Calculated properties

Crystal  Symmetry  Case  experiment  Method  Result
Th₅Ge₄S  I4/m, no. 87  (100) surface  -  r2SCAN  surface energy γ 1.18 J m⁻²
Y2Rh3Ge  R-3m  wavelength: 1240, thickness: 10  -  r2SCAN  color coordinate b* 1; CIE 1976 a,b chroma 1; α_sol (flat surface) 39 %; T_vis (daylight, 10 nm thick film) 19 %; width of the energy window where the principal components of Re ε differ in sign 0.00 eV; reflectance difference between polarizations at 1240 nm 25 points
InAs₂Te₄  R3̄m, no. 166  -  InAs2Te4 (hexagonal): density 6.38 g/cm³  r2SCAN+rVV10  D_calc 6.46 g/cm3; energy above the lowest-energy combination of other phases 76 meV/atom; cohesive energy 2.76 eV/atom; DOS at the Fermi level 0.46 per eV per atom
La₄Sb₂O₉  P1, no. 1  -  -  r2SCANh  static εr 11.1
AgCuCdSiTe₄  I4̄, no. 82  -  -  r2SCAN  r2SCAN phonon thermal conductivity in the a direction at room temperature from Boltzmann transport theory 2.02 W/m-K; b-axis κl at room temperature obtained by solving the BTE with the r²SCAN functional 2.02 W/m-K; c-axis phonon thermal conductivity κph at room temperature (Boltzmann transport equation, r²SCAN meta-GGA) 2.00 W/m-K; phonon mean free path at which the normalized cumulative κL reaches 0.5 (BTE with r2SCAN, T = 300 K) 94.5 nm; average LTC at room temperature excluding isotope scattering, from r2SCAN Boltzmann transport calculations 2.04 W/m-K; four-phonon contribution to the total scattering rate of heat-carrying phonons at room temperature (BTE, r2SCAN) 17.9 %
VCoP  Pnma, no. 62  (210) surface  -  r2SCAN  surface energy γ 2.06 J m⁻²
AgZn₂GaS₄  I4̄, no. 82  -  -  r2SCAN  calculated smallest direct gap 1.74 eV
CaMgBi₂  P4/nmm, no. 129  -  -  G0W0@r2SCAN  hot-electron inelastic mean free path at 5 eV calculated with G0W0 1.1 nm; G0W0 hole lifetime at 2 eV 10.4 fs; G0W0 hole inelastic mean free path at 2 eV 6.3 nm